When a surface Mo atom (bonded to 2 O and 10 Mo, and to Cl of the adsorbate; 1.1 Å below the adsorbate-free surface's top heavy atom) beside reacted BCl3 (split into BCl2 (on Mo and O) and Cl (on Mo)) on Mo(110), with half a layer of O in threefold hollows (2×1) (coverage 0.89 per nm²) is calculated with PBEsol ΔSCF on r²SCAN+rVV10 geometries (remark: its lab check passed, but had no case like this; other products may be lower), the E_B(Mo 3d5/2) (E_F = 0, calibrated to one experimental line) is 228.29 eV and the molybdenum 3d5/2 core-electron binding energy shift (ΔCEBE) from the same level in the substrate is 0.40 eV.